DFT results

crystal, case, functional, energy relative to the I-43d phase [meV/atom]
β-Ge3N4, relaxed from P63, PET-OMAD-S (machine-learned potential), -46.83